First-principles data

Within DFT (PBEsol), a neutral N vacancy (site 1 of 7) in YSc5AlN7 (space group Cm) (28-atom cell, from the pure elements) is found to have a ΔEf of 3.6 eV.
Within r2SCAN+SOC, a neutral platinum monovacancy (V_{Pt}) (next to 2 Ir and 10 Pt) in IrPt₇ (space group #225) (32-atom cell, Ir-rich growth conditions) (remark: doubtful: it includes the strain energy of another functional's geometry) is found to have a ΔEf of 0.9 eV.
A neutral indium monovacancy (V_{In}) (site 7 of 7) in In₇PAs₄Sb₂ (space group #160) (relative to the pure elements, supercell of 42 atoms) was studied in r2SCAN+D3(BJ) (remark: doubtful: it includes the strain energy of another functional's geometry), where its ΔEf equals 4.4 eV.
Within DFT (r2SCAN), a neutral barium monovacancy (V_{Ba}) in BaMg₂MnSe₄ (space group #11) (relative to the pure elements, supercell of 32 atoms) (remark: doubtful: it includes the strain energy of another functional's geometry) is found to have a ΔEf of 5.9 eV.
Within hybrid DFT (HSE06), a neutral chlorine monovacancy (V_{Cl}) (2-fold site) in Cd₃AsCl₂Br (space group #6) (relative to the pure elements, supercell of 28 atoms) (remark: doubtful: it includes the strain energy of another functional's geometry) is found to have a ΔEf of 3.0 eV.
Within mBEEF, a neutral aluminum-on-scandium antisite defect (Al_{Sc}) in full-Heusler ScAu₂Al (relative to the pure elements, supercell of 32 atoms) (remark: doubtful: it includes the strain energy of another functional's geometry) is found to have a ΔEf of 1.8 eV.
Within rVV10, a neutral H interstitial in TaMoS2Te2 (space group Pm) (24-atom cell, from the pure elements) is found to have a ΔEf of -0.2 eV.
A neutral Ge vacancy in HgGeTe (space group P3m1) (27-atom cell, from the pure elements) was studied in DFT (r2SCAN), where its ΔEf equals 0.3 eV.
Within mBEEF, a neutral barium monovacancy (V_{Ba}) in Ba₂GaBi₅ (space group #107) (relative to the pure elements, supercell of 32 atoms) (remark: doubtful: it includes the strain energy of another functional's geometry) is found to have a ΔEf of 2.5 eV.
A neutral oxygen monovacancy (V_{O}) (next to 2 Ru) in Ba₃CaRu₂O₉ (space group #194) (relative to the pure elements, supercell of 30 atoms) was studied in MACE-MPA-0 (machine-learned potential) (remark: not the ground state), where its ΔEf equals 2.6 eV.
A neutral Nb vacancy (site 1 of 3) in Nb5W3 (space group P4/mmm) (32-atom cell, Nb-rich) was studied in DFT (PBEsol), where its ΔEf equals 4.9 eV.
Within r2SCAN+D3(BJ), a neutral yttrium monovacancy (V_{Y}) in Li₂YBiTe₄ (space group #10) (relative to the pure elements, supercell of 32 atoms) (remark: doubtful) is found to have a ΔEf of 7.0 eV.
Within hybrid DFT (HSE06), a neutral calcium monovacancy (V_{Ca}) in CaSnBr₄ (space group #12) (relative to the pure elements, supercell of 36 atoms) (remark: doubtful: it includes the strain energy of another functional's geometry) is found to have a ΔEf of 6.2 eV.
The neutral xenon interstitial (Xeᵢ) in Ca₂Ir₃AuGe₄ (space group #115) (relative to the pure elements, supercell of 30 atoms) was studied in DFT (PBEsol), where its ΔEf equals 6.8 eV.
The neutral nitrogen interstitial (Nᵢ) in TiVGe (space group #139) (relative to the pure elements, supercell of 30 atoms) was studied in SevenNet-l3i5 (machine-learned potential), where its ΔEf equals -2.8 eV.
Within hybrid DFT (HSE06), a neutral gallium monovacancy (V_{Ga}) in Ba₄Ag₂Ga (space group #166) (relative to the pure elements, supercell of 28 atoms) (remark: doubtful: it includes the strain energy of another functional's geometry) is found to have a ΔEf of 0.7 eV.